PBEsol run on Hf3C2 (space group R-3m, no. 166), (11-20) face, 4.9-Å-thick slab finished: density of electronic states g(E) within roughly 0.2 eV on either side of the Fermi level = 0.644 states/eV per atom
HSE06 run on V2MoMn (space group F-43m, no. 216) finished: density of electronic states g(E) within roughly 0.2 eV on either side of the Fermi level = 0.554 states/eV per atom, average band velocity magnitude at E_F = 5.375 10⁵ m/s
r2SCAN+D3(BJ) run on W2Se3Te (space group Pm, no. 6) finished: density of electronic states g(E) within roughly 0.2 eV on either side of the Fermi level = 0.125 states/eV per atom
HSE06 run on Zr4SnC2Se (space group P-6m2, no. 187), (11-20) face, 8.5-Å-thick slab finished: density of electronic states g(E) within roughly 0.2 eV on either side of the Fermi level = 0.377 states/eV per atom
r2SCAN+rVV10 run on iron disilicide (space group Fm-3m, no. 225), (1 1 0) face, 5.7-Å-thick slab finished: density of electronic states g(E) within roughly 0.2 eV on either side of the Fermi level = 0.658 states/eV per atom
HISS run on Nb5In (space group P4/mmm, no. 123), (1 1 0) face, 9.6-Å-thick slab finished: density of electronic states g(E) within roughly 0.2 eV on either side of the Fermi level = 0.817 states/eV per atom
HSE06 run on EuFe2Si2 (space group I4/mmm), (101) surface, 3.6 Å film finished: density of electronic states g(E) within roughly 0.2 eV on either side of the Fermi level = 0.357 states/eV per atom, spin polarisation of the electronic states near the Fermi level = 97.34 %, largest atomic spin magnetic moment = 6.800 μ_B
PBEsol run on TmFe4Si2 (space group P42/mnm, no. 136), (1 0 0) face, 3.5-Å-thick slab finished: density of electronic states g(E) within roughly 0.2 eV on either side of the Fermi level = 1.903 states/eV per atom, spin polarisation of the electronic states near the Fermi level = -66.66 %, largest atomic spin magnetic moment = 2.353 μ_B
PBEsol run on Ag3InGa3 (space group P63/mmc, no. 194), (0001) face, 9.5-Å-thick slab (remark: doubtful) finished: density of electronic states g(E) within roughly 0.2 eV on either side of the Fermi level = 0.334 states/eV per atom
mBEEF run on CrNi4 (space group I4/m, no. 87), (1 1 0) face, 11.7-Å-thick slab finished: density of electronic states g(E) within roughly 0.2 eV on either side of the Fermi level = 1.317 states/eV per atom
HSE06 run on Sc3Ru2Co (space group P4/mmm) finished: density of electronic states g(E) within roughly 0.2 eV on either side of the Fermi level = 0.362 states/eV per atom
PBEsol run on TaAu, slab model of the (101) surface, ~8 Å thick ({221} of the parent cubic lattice), outermost Au replaced by Pd finished: density of electronic states g(E) within roughly 0.2 eV on either side of the Fermi level = 0.489 states/eV per atom